DFT results

crystal  symmetry  system  theory  remark  result
ZnBeS₂  I4̄2d  substitutional gallium on the zinc site, 1 in 8  MACE-MPA-0 (machine-learned potential)  -  substitution energy 0.71 eV
ZnCu₂Au  I4/mmm  (100) facet, 7.5 Å film  PBEsol  -  work function 4.60 eV
BaGa3Al  -  (100) film, about 11 Å thick, with In for the outermost Al  r2SCAN  doubtful  density of states within about 0.2 eV of the Fermi level 0.477 states/eV per atom
YIr4Ga6  I-42m  (001) surface, 9.2 Å film  HISS  -  density of states within about 0.2 eV of the Fermi level 0.388 states/eV per atom
GaRhSe₃  P2₁/m  -  TASK  -  mean electron mass 0.84 electron masses
Tl₄Pd₈Pt₃Ni  I4/mmm  -  r2SCAN  -  net moment 0.11 μB per atom
Mn₂ZrP₂  I4/mmm  (100) facet, 3.8 Å film  PBEsol  -  surface energy 2.54 J/m²
Sn₂Hg₃Cs₂S₈  P1̄  substitutional aluminum on the mercury site (3-fold site), 1 in 6  HSE06  doubtful: it includes the strain energy of another functional's geometry  substitution energy -1.29 eV
Ga₂In₂S₃Se₃  Cm  neutral interstitial gallium, 30-atom cell, from the pure elements  rVV10  -  defect formation energy -0.41 eV
Zr₃CaN₄  P6₃/mmc  neutral vacancy on the nitrogen sublattice (next to 6 Zr), 48-atom cell, from the pure elements  PET-OMat-S (machine-learned potential)  -  defect formation energy 3.55 eV
Hg₄CdSTe₄  Imm2  -  GAM  doubtful: it includes the strain energy of another functional's geometry  energy of formation -0.07 eV per atom
Ge₂As₂Te₅  P3̄m1  substitutional tin on the germanium site, 1 in 8  HSE06  doubtful: it includes the strain energy of another functional's geometry  substitution energy -0.31 eV
NaK₂H₃Cl₆  C2/m  -  PBEsol  -  mean electron mass 0.48 electron masses
PtHf₃S₈  P2/m  isolated sheet, 1 layer  HSE06+D3(BJ)  -  mean electron mass 0.55 electron masses
RhLiRb₂H₆  P3̄m1  (112̄0) facet, 11.8 Å film  TM  doubtful: it includes the strain energy of another functional's geometry  surface energy 0.37 J/m²
Bi₃Te₂S  P3̄m1  substitutional zinc on the bismuth site (next to 3 S), 1 in 18  r²SCAN+D3(BJ)  -  lattice constant a 4.280 Å; lattice constant c 23.98 Å; mean distance from the doped site to its 3 nearest neighbours 2.330 Å; change in volume per atom -1.233 %
Zn₅Mg₂STe₆  R3m  neutral vacancy on the tellurium sublattice (site 6 of 6), 42-atom cell, from the pure elements  PBEsol  -  defect formation energy 3.08 eV
LaSO  Cmce  (110) surface, 8.0 Å film  PBEsol+D3(BJ)  doubtful: it includes the strain energy of another functional's geometry  surface energy 1.42 J/m²
BiCu₂O₄  I4₁/a  -  SevenNet-0 (machine-learned potential)  -  elastic constant C44 38.62 GPa; Poisson's ratio (Hill average) 0.365; longitudinal speed of sound in a polycrystal 4.815 km/s; transverse speed of sound in a polycrystal 2.218 km/s; elastic Debye temperature 325.6 K
InFe₄Zr₃  C2/m  -  PET-OMat-S (machine-learned potential)  -  volume 15.6 Å³ per atom
Ag₂MgSiTe₂S₂  C2  -  r2SCAN  -  elastic Debye temperature 204.0 K
Pd₅ScAs  P4/mmm  -  PBEsol  -  density of states within about 0.4 eV of the Fermi level 0.240 states/eV per atom
Pt4Pd4Bi  I4/mmm  neutral Pd vacancy, 27-atom cell  PBEsol  -  density of states within about 0.4 eV of the Fermi level 0.995 states/eV per atom
Pt3B  P6322  Se substituting for B, 1 in 6  SCAN  doubtful: it includes the strain energy of another functional's geometry  substitution energy 1.66 eV